monoclinic Cu2Al2Se3S (space group Pm, no. 6) | HSE06 (remark: doubtful: it includes the strain energy of another functional's geometry) | energy of mixing from CuAlSe2 and CuAlS2 in the P42/m structure: 0.809 meV/atom